{"compound": "amorphous SiO2 with 4.1 OH per nm²", "system": "reaction O-H* + Ru(tmm)(CO)3 → O-Ru(CO)3(tmm·H)* (Ru(tmm)(CO)3 = tricarbonyl(trimethylenemethane)ruthenium) at a full inhibitor layer of methanesulfonic acid (bound by MeSO3H + OH* → CH3SO3* + H2O; 3.4 per nm²), less one molecule per cell,, 1.45 nm² cell, gas at 10 Pa", "method": "transition-state theory on rev-vdW-DF2//r2SCAN+rVV10", "remark": "not checked against measurements; from a constrained structure, not a true saddle; one patch of a glass that a learned potential made; the product can fall back, so it assumes a further step that takes 1 s; the slab has a lower form; with estimated vibrations", "log10 of the net rate per site in s⁻¹ at 150 °C, for this reaction in the absence of competing ones": -16.9, "log10 of the net rate per site in s⁻¹ at 250 °C, for this reaction in the absence of competing ones": -16.4, "log10 of the net rate per site in s⁻¹ at 350 °C, for this reaction in the absence of competing ones": -16.1}
{"compound": "amorphous HfO2 with 6.7 OH per nm²", "system": "reaction C3H9OSi* + H* → C3H10OSi at a full inhibitor layer of methoxytrimethylsilane (bound by SiMe3(OMe) + H* → SiC3H9* + CH4O; 2.5 per nm²), 1.19 nm² cell", "method": "transition-state theory on r2SCAN+rVV10", "remark": "this method missed its lab check on layers' densities and losses; one patch of a glass that a learned potential made", "log10 of the net rate per site in s⁻¹ at 150 °C, for this reaction in the absence of competing ones": -7.8, "log10 of the net rate per site in s⁻¹ at 250 °C, for this reaction in the absence of competing ones": -2.9, "log10 of the net rate per site in s⁻¹ at 350 °C, for this reaction in the absence of competing ones": 0.5, "log10 of the net rate per site in s⁻¹ at 450 °C, for this reaction in the absence of competing ones": 2.9}
{"compound": "clean (0001) facet of Ru", "system": "reaction EtSH → C2H5S* + H* (EtSH = ethanethiol), 1.01 nm² supercell, gas pressure 10 Pa", "method": "transition-state theory on r2SCAN+rVV10", "remark": "this method missed its lab check on sticking probabilities", "log10 of the net rate per site in s⁻¹ at 150 °C, for this reaction in the absence of competing ones": 4.5, "log10 of the net rate per site in s⁻¹ at 250 °C, for this reaction in the absence of competing ones": 4.5, "log10 of the net rate per site in s⁻¹ at 350 °C, for this reaction in the absence of competing ones": 4.4, "log10 of the net rate per site in s⁻¹ at 450 °C, for this reaction in the absence of competing ones": 4.4}
{"compound": "TiN(111) + 1 ML O (next-layer N sites) + 1/3 ML H (on O)", "system": "reaction O-H* + RuO4 → O* and (RuO4·H)*, 0.93 nm² supercell, gas pressure 10 Pa", "method": "transition-state theory on optB88-vdW//r2SCAN+rVV10", "remark": "r2SCAN+rVV10 missed its lab check on sticking probabilities; includes a rearrangement of the surface", "log10 of the net rate per site in s⁻¹ at 150 °C, for this reaction in the absence of competing ones": 4.3, "log10 of the net rate per site in s⁻¹ at 250 °C, for this reaction in the absence of competing ones": 4.3, "log10 of the net rate per site in s⁻¹ at 350 °C, for this reaction in the absence of competing ones": 4.2, "log10 of the net rate per site in s⁻¹ at 450 °C, for this reaction in the absence of competing ones": 4.2}
{"compound": "bare Cu(111)", "system": "reaction Ru(tmm)(CO)3 → Ru(tmm)(CO)2* + CO* (Ru(tmm)(CO)3 = tricarbonyl(trimethylenemethane)ruthenium) at a full inhibitor layer of benzenethiol (bound by PhSH → C6H5S* + ½ H2; 5.4 per nm²), less one molecule per cell,, 1.48 nm² cell, gas at 10 Pa", "method": "transition-state theory on optB88-vdW//r2SCAN+rVV10", "remark": "not checked against measurements; a higher saddle may lie on the way; a lower path may exist; the inhibitors move aside, over an unknown barrier; the product can fall back, so it assumes a further step that takes 1 s; with estimated vibrations", "log10 of the net rate per site in s⁻¹ at 150 °C, for this reaction in the absence of competing ones": -54.6, "log10 of the net rate per site in s⁻¹ at 250 °C, for this reaction in the absence of competing ones": -46.7, "log10 of the net rate per site in s⁻¹ at 350 °C, for this reaction in the absence of competing ones": -41.3}
{"compound": "bare W(110)", "system": "reaction [C2H5O]* + Hf(MeCp)2Me(OMe) → Me* + [C2H5O]Hf(MeCp)2(OMe) (Hf(MeCp)2Me(OMe) = methoxo(methyl)bis(methylcyclopentadienyl)hafnium) at a full inhibitor layer of ethanol (bound by EtOH → C2H5O* + ½ H2; 6.7 per nm²), 1.48 nm² cell, gas at 10 Pa", "method": "transition-state theory on r2SCAN+rVV10", "remark": "not checked against measurements; a higher saddle may lie on the way; an inhibitor lifts off the surface, over an unknown barrier; from a constrained structure, not a true saddle; includes a rearrangement of the surface; the separated products may be too high; the top may be a constrained point on the way into the layer; with estimated vibrations", "log10 of the net rate per site in s⁻¹ at 150 °C, for this reaction in the absence of competing ones": -32.5, "log10 of the net rate per site in s⁻¹ at 250 °C, for this reaction in the absence of competing ones": -27.3, "log10 of the net rate per site in s⁻¹ at 350 °C, for this reaction in the absence of competing ones": -23.7}
{"compound": "a-Al2O3 with a surface OH coverage of 7.2 per nm²", "system": "reaction C3H7O* + H2 → iPrOH + H* at a full inhibitor layer of isopropanol (bound by iPrOH + OH* → C3H7O* + H2O; 3.6 per nm²), 1.11 nm² supercell, gas pressure 10 Pa", "method": "transition-state theory on optB88-vdW//r2SCAN+rVV10", "remark": "r2SCAN+rVV10 missed its lab check on layers' densities and losses; one patch of a glass that a learned potential made; the slab has a lower form", "log10 of the net rate per site in s⁻¹ at 150 °C, for this reaction in the absence of competing ones": -22.7, "log10 of the net rate per site in s⁻¹ at 250 °C, for this reaction in the absence of competing ones": -16.9, "log10 of the net rate per site in s⁻¹ at 350 °C, for this reaction in the absence of competing ones": -13.0, "log10 of the net rate per site in s⁻¹ at 450 °C, for this reaction in the absence of competing ones": -10.2}
{"compound": "amorphous Si3N4 with 4.3 NH2 and 4.3 NH per 100 Å² of surface", "system": "reaction Ru(tmm)(CO)3 → Ru(tmm)(CO)2* + CO (Ru(tmm)(CO)3 = tricarbonyl(trimethylenemethane)ruthenium) at a full inhibitor layer of butylamine (bound by BuNH2 → C4H11N*; 1.7 per nm²), 1.16 nm² supercell, gas pressure 10 Pa", "method": "transition-state theory on HSE06-D3(BJ)//r2SCAN+rVV10", "remark": "not checked against measurements; an unconfirmed saddle; its edge-sharing tetrahedra may be unusually reactive; one patch of a glass that a learned potential made; the reference layer relaxed to a lower form; the slab has a lower form; with estimated vibrations", "log10 of the net rate per site in s⁻¹ at 150 °C, for this reaction in the absence of competing ones": -14.5, "log10 of the net rate per site in s⁻¹ at 250 °C, for this reaction in the absence of competing ones": -11.8, "log10 of the net rate per site in s⁻¹ at 350 °C, for this reaction in the absence of competing ones": -9.9}